bare rutile SnO2(110), top Sn atom (originally bonded to 5 O) carrying 3 tfac (the surface has 3 H on its O atoms; tfac = trifluoroacetylacetonate), 1.29 nm² cell / r2SCAN+rVV10 (remark: a state may be metastable; crowded by its periodic images; sensitive to the slab's thickness) / Bader charge of the Sn atom 2.65 e / total ligand charge from Bader analysis -2.15 e / displacement of the Sn atom away from the surface 1.83 Å / bond length from the Sn atom to its nearest bonded surface atom 2.03 Å / no. of Sn-surface bonds left 3
(001) SnF4, top Sn atom (originally bonded to 6 F) carrying 3 SCH3 (the surface has 3 F fewer), 1.65 nm² surface cell / r2SCAN+rVV10 (remark: a state may be metastable) / Bader charge of the Sn atom 2.19 e / total ligand charge from Bader analysis -0.79 e / displacement of the Sn atom away from the surface 0.74 Å / bond length from the Sn atom to its nearest bonded surface atom 2.10 Å / no. of Sn-surface bonds left 2